Simulation summary

crystal & symmetry & system & measured & theory & remark & result \\
\hline
Pb$_{4}$MgS$_{4}$Se & C2/m & (110)-oriented surface, t$_{film}$ = 11.6 Å & - & HSE & - & electron affinity 3.11 eV \\
Nb$_{3}$TeSe & Fmm2 & - & - & PET-MAD-S 1.6 (machine-learned potential) & doubtful: it includes the strain energy of another functional's geometry & formation energy -0.57 eV per atom \\
Bi$_{5}$HfLa$_{3}$ & P6$_{3}$/mcm & substitutional Y on the La site (YLa), substituted fraction x = 1/12 & - & r²SCAN & - & substitution energy 0.71 eV \\
Co$_{2}$SrGeP & I4mm & substitutional Pb on the Ge site (PbGe), substituted fraction x = 1/5 & - & HSE & - & density of states within about 0.4 eV of the Fermi level 0.285 states/eV per atom \\
Sn$_{2}$Cd$_{3}$MgO$_{8}$ & Imm2 & - & - & r²SCAN & - & lattice constant a 6.325 Å; lattice constant b 6.418 Å; lattice constant c 9.289 Å \\
Rb4KF5 & I4/m & Cs substituting for Rb, 1 in 12 & - & r²SCAN & - & lattice constant a 8.855 Å; lattice constant c 5.611 Å; mean distance from the doped site to its 6 nearest neighbours 2.910 Å; change in volume per atom 1.495 % \\
NaAsS$_{2}$ & C2/c & - & - & LDA & - & hole mass (harmonic mean over directions) 1.520 m_e \\
CoCaF$_{4}$ & I4$_{1}$/a & (001)-oriented surface, t$_{film}$ = 10.9 Å & - & HSEsol & - & net magnetic moment 0.50 μB per atom \\
Ni$_{2}$ZrSi$_{2}$ & I4/mmm & substitutional Mg on the Ni site (MgNi), substituted fraction x = 1/10 & - & GGA-PBEsol & - & density of states within about 0.4 eV of the Fermi level 0.499 states/eV per atom \\
CuNi$_{3}$Pt$_{12}$ & P4/mmm & substitutional Ag on the Pt site (AgPt) (site 3 of 5), x_Ag = 8.33% & - & LDA & doubtful & net spin moment of the cell 2.322 μB \\
CoAsS & Pmn2$_{1}$ & (010)-oriented surface, t$_{film}$ = 13.6 Å & - & PBEsol+DMFT & - & largest lasting moment of a d shell in the paramagnet 0.309 μB; largest instantaneous moment of a d shell 1.429 μB; mass enhancement of the quasiparticles 1.435 \\
thortveitite-type In$_{2}$Ge$_{2}$O$_{7}$ & C2/m & substitutional Pt on the Ge site (PtGe), substituted fraction x = 1/6 & - & LDA & doubtful: it includes the strain energy of another functional's geometry & substitution energy 6.00 eV \\
BaAl2Sn2 & P4/nmm & (100) surface, 7.6 Å film & - & rev-vdW-DF2 & doubtful: it includes the strain energy of another functional's geometry & surface energy 0.54 J/m² \\
Co$_{2}$Mo$_{2}$W & I4mm & (110)-oriented surface, t$_{film}$ = 10.9 Å & - & N12 & - & density of states within about 0.2 eV of the Fermi level 1.218 states/eV per atom; spin polarisation near the Fermi level -30.70 %; largest spin moment on one atom 0.864 μB \\
α-SnO & - & two-dimensional crystal, 1L & SnO (P4/nmm): electron affinity = 3.8 eV (printed film about 4 nm thick, UPS) & rev-vdW-DF2 & - & electron affinity 2.57 eV \\
Al$_{3}$AuLa$_{3}$Si$_{2}$ & P-62m & - & - & r2SCAN+SOC & - & calculated band gap 0.00 eV \\
InKCs$_{2}$F$_{4}$ & Cm & - & - & SCAN & doubtful: it includes the strain energy of another functional's geometry & energy of mixing from Cs3InF4 and K3InF4 in the R3m structure 29.91 meV/atom \\
Bi$_{5}$Sn$_{2}$Ba$_{4}$ & P-1 & - & - & r²SCAN & - & density of states within about 0.4 eV of the Fermi level 0.466 states/eV per atom \\
L21 GaCo$_{2}$Ta & - & (110)-oriented surface, t$_{film}$ = 6.2 Å & - & HSE & - & calculated band gap 0.00 eV \\
CoNbB$_{2}$ & Pnma & (010)-oriented surface, t$_{film}$ = 4.7 Å & - & HSE & - & density of states within about 0.2 eV of the Fermi level 0.424 states/eV per atom \\
AuTa$_{4}$SiC$_{2}$ & P-6m2 & - & - & HSE & - & density of states within about 0.4 eV of the Fermi level 0.321 states/eV per atom \\
NbRbCl$_{6}$ & R-3 & (11-20)-oriented surface, t$_{film}$ = 4.7 Å & - & PET-OMAD-S (machine-learned potential) & doubtful & surface energy 0.03 J/m² \\
Ga$_{3}$ZnLa & I4mm & substitutional Li on the Ga site (LiGa) (5-fold site), substituted fraction x = 1/15 & - & HSE & doubtful: it includes the strain energy of another functional's geometry & substitution energy 0.41 eV \\
RuHfPb$_{2}$O$_{6}$ & I4/m & (100)-oriented surface, t$_{film}$ = 11.3 Å & - & MACE-MPA-0 (machine-learned potential) & - & surface energy 0.90 J/m² \\
Zr10CrSb4As & C2 & - & - & r2SCAN+SOC & - & density of states within about 0.4 eV of the Fermi level 0.784 states/eV per atom \\
BiMgO$_{3}$ & R-3 & - & - & r²SCAN & - & calculated smallest direct gap 1.480 eV \\
MnWTa$_{2}$ & - & (100)-oriented slab, film thickness ~9 Å, {110}-oriented with respect to the parent cubic axes, Re in place of the outermost Mn & - & HSE & - & calculated band gap 0.00 eV \\
hP16-WB$_{3}$ & - & - & - & AM05 & - & density of states within about 0.4 eV of the Fermi level 0.090 states/eV per atom \\
PdRhLaSbAs & P4/nmm & (100)-oriented surface, t$_{film}$ = 13.4 Å & - & HSE & - & calculated band gap 0.00 eV \\
Ni2Ge3O8 & C2/m & (100) surface, 9.4 Å film & - & GGA-PBEsol & - & surface energy 0.48 J/m² \\
LaYNi4Sn2 & P-6m2 & Cu substituting for Ni (next to 1 La, 4 Ni, 3 Sn and 3 Y), 1 in 16 & - & BEEF-vdW & - & density of states within about 0.4 eV of the Fermi level 0.695 states/eV per atom \\
SnZrHf$_{2}$S$_{8}$ & C2/m & two-dimensional crystal, 3L & - & r2SCAN+D3(BJ) & - & ionization potential 6.81 eV \\